Computed values

* TaNb5Ga2N2 (Amm2): r²SCAN calculated density 9.326 g/cc, average nearest-neighbor distance 2.266 Å, unit-cell parameter a 8.292 Å, lattice parameter b 3.303 Å, c lattice constant 10.57 Å, average nearest-neighbor distance around Ta (CN = 2) 2.117 Å
* KRhO2 (R-3m, No. 166), Co incorporated on the Rh sublattice, substituted fraction x = 1/7: vdW-DF2 calculated largest energy gap near the Fermi level 1.067 eV, calculated energy of the lowest unoccupied state relative to the highest occupied state 1.067 eV
* ScZrS (P4/nmm, No. 129), neutral antisite Sc on the Zr sublattice, supercell size: 24 atoms, reference: pure elements: TM (remark: doubtful: it includes the strain energy of another functional's geometry) formation energy -0.24 eV
* La2TiRh4Si3 (C222, No. 21), Pb incorporated on the Si sublattice (4-fold site), substituted fraction x = 1/9: DFT-LDA DOS near EF (about ±0.4 eV) 0.709 states/eV per atom
* arsenopyrite-type CoSb2: GGA-PBEsol DOS near EF (about ±0.4 eV) 0.276 states/eV per atom
* In4GaP4Sb (Imm2, No. 44), (0 1 0) surface plane, t_film = 6.3 Å: HISS+SOC calculated minimum direct band gap 1.023 eV
* Rb4PtAs2 (R-3m, No. 166), Sn incorporated on the As sublattice, substituted fraction x = 1/8: HSE substitution energy 1.01 eV
* VWMo2Si8 (Cmm2, No. 35): DFT-LDA (remark: doubtful: it includes the strain energy of another functional's geometry) ΔHf -0.52 eV per atom
* W3MoCrN5 (P3m1, No. 156), Ta incorporated on the Mo sublattice, substituted fraction x = 1/4: GGA-PBEsol DOS near EF (about ±0.4 eV) 0.603 states/eV per atom
* InSnTe (R-3m, No. 166), sheet, layer count 2: r2SCAN+rVV10 calculated energy band gap 0.45 eV
* Hf5NbN6 (R32, No. 155): r²SCAN unit-cell parameter a 5.399 Å, c lattice constant 16.32 Å
* Be17Zr2 (R-3m, No. 166), neutral Be vacancy defect (10-fold site), 38-atom simulation cell, Be-rich chemical potentials: r2SCAN+SOC formation energy 2.09 eV
* Sc2Co3Ga (R-3m, No. 166), Zr incorporated on the Sc sublattice, substituted fraction x = 1/8: GGA-PBEsol DOS near EF (about ±0.4 eV) 1.223 states/eV per atom
* V3B4 (Immm), (010) surface, 4.5 Å film: r²SCAN vacuum work function 4.65 eV
* Pb4SnS4Se (Imm2), (010) surface, 8.9 Å film: GGA-PBEsol surface energy per unit area 0.28 J/m2
* Sc2SbTe (R-3m, No. 166), neutral Sc vacancy defect, calculated in a cell of 28 atoms: HISS DOS near EF (about ±0.4 eV) 0.314 states/eV per atom
* BaMgCu2 (P63/mmc), (11-20) surface, 9.0 Å film: optB88-vdW (remark: doubtful: it includes the strain energy of another functional's geometry) surface energy per unit area 0.72 J/m2
* Pd5Au3 (Cmmm): EAM (force field) θD from elastic constants 217.3 K
* LiAgBi2Se4 (P2/m, No. 10), neutral antisite Ag on the Bi sublattice (site 1 of 2), calculated in a cell of 32 atoms: r²SCAN avg. 1NN radial relaxation around the defect (+ outward, − inward) -0.035 Å, maximum host-atom displacement Δr_max 0.186 Å
* Pd9Ni2Au (P4/mmm), neutral Pd-on-Au antisite, 48-atom cell: GGA-PBEsol DOS near EF (about ±0.4 eV) 1.511 states/eV per atom, spin polarization near the Fermi level -33.46 %, net spin magnetization integrated over the cell 15.2 Bohr magnetons, largest local magnetic moment (spin contribution) 0.877 Bohr magnetons
* Ti2Ni3 (Cmcm, No. 63): r2SCAN+rVV10 DOS near EF (about ±0.2 eV) 0.659 states/eV per atom
* BaRhPtIn2 (P4/nmm, No. 129): GGA-PBEsol B0 86 GPa
* Ca3PBrCl2 (P4/mmm, No. 123): HSE ΔHf -2.08 eV per atom
* Li2NbO3 (C2/m, No. 12), (0 1 0) surface plane, t_film = 13.2 Å: r2SCAN+D3(BJ)-ATM ionization potential 3.93 eV
* CmCl3 (P6_3/m, No. 176), (10-10) surface plane, t_film = 12.7 Å: HSE12 electron affinity 3.02 eV
* ordered In0.5Ga0.5S (P6_3mc, No. 186), sheet, layer count 2: vdW-DF-cx (remark: doubtful) direction-averaged hole mass mh (harmonic mean) 3.986 m₀
* Ba3Zr2PbO9 (P-3m1, No. 164), Bi incorporated on the Zr sublattice, substituted fraction x = 1/6: HLE16 (remark: doubtful) calculated largest energy gap near the Fermi level 1.318 eV
* Bi2SO6 (C2/c), (001) surface, 7.8 Å film: r²SCAN electron affinity 2.54 eV
* SrMgPd5P2 (P4/mmm), Se substituting for P, 1 in 8: LAK DOS near EF (about ±0.4 eV) 0.325 states/eV per atom
* In2SSeTe (Cm, No. 8), sheet, 1-layer slab: TASK (remark: doubtful) ionization potential 5.07 eV
* ordered Mg0.75Hg0.25S (Pmn2_1, No. 31), Bi incorporated on the Mg sublattice (site 2 of 2), substituted fraction x = 1/12: GGA-PBEsol substitution energy 3.79 eV
* Au8Ag3, (100) film, film thickness ~13 Å, {510}-oriented with respect to the parent cubic axes: GGA-PBEsol unit-cell parameter a 4.059 Å, lattice parameter b 10.39 Å, average nearest-neighbor distance 2.821 Å, vertical distance between the top and bottom atoms 12.36 Å